Simulation summary

Crystal; Space group; Theory; Remark; Electron effective mass [electron masses]
Ca4N2HCl; R-3m; r2SCAN+D3(BJ)-ATM; -; 0.80
RbCdP; P4/nmm; DFT-LDA; -; 0.10
RbNa2CuSe2; I4mm; r2SCAN meta-GGA; -; 0.33
LiCuZnSnS2Se2; P1; mBJ; -; 0.27
Ag2PbSnCl6; R3; DFT-LDA; -; 0.95
Ba2AlAsO6; Fm-3m; TASK; -; 0.29
Ca4MgTe5; R-3m; r2SCAN meta-GGA; -; 0.40
MgZn2Ga2O6; R3m; r2SCAN meta-GGA; -; 0.26
TlInZnSiTe4; I222; r2SCAN meta-GGA; -; 0.46
NaAuF6; R-3; vdW-DF-C09; doubtful; 2.69
CsSrH2F; P4/mmm; HSE06 hybrid DFT; -; 0.44
Li2Ca4PNSe2; I4/mmm; r2SCAN+D3(BJ)-ATM; -; 0.34